DFT results

At the PET-MAD-S 1.6 (machine-learned potential) level, Ta3Ge2(100) surface (P4/mbm, no. 127) (d_slab = 13.6 Å) shows a surface energy of 2.32 J/m².
According to r²SCAN+SOC, PdAuBi6(11-20) surface (R-3, no. 148) (d_slab = 7.0 Å) has a density of states within about 0.2 eV of the Fermi level of 0.480 states/eV per atom.
According to r2SCAN meta-GGA, a neutral B interstitial in AuNiSb (F-43m) (24-atom cell, from the pure elements) has a defect formation energy of 2.00 eV.
At the r²SCAN+D3(BJ)-ATM level, a neutral Na-on-Bi antisite defect in Na2AcBiSe4 (P2/m, no. 10) (32-atom supercell) (remark: doubtful) shows a net spin moment of the cell of 0.000 μB.
At the PET-OMat-S (machine-learned potential) level, Sr3Ga2As4 (C2/m, no. 12) shows an energy of formation of -0.81 eV per atom.
According to GGA-PBEsol, a sheet of NiTeS (remark: doubtful) has a work function of 4.35 eV.
At the HSE12s level, ordered ScBiTe0.25Se0.75 (I4mm, no. 107) shows a density of states within about 0.4 eV of the Fermi level of 0.233 states/eV per atom.
At the GGA-PBEsol level, In8NAs7 (R3, no. 146) shows a volume of 23.8 Å³ per atom.